Simulation summary

When boundary diffusion of La in fcc Rh along the Σ11 (113)[11̄0] symmetric tilt boundary is calculated with RPBE (remark: the same calculation in r2SCAN missed its lab check), the energy change on segregation from the lowest-energy site in bulk Rh (negative if energetically favourable) is -1.59 eV.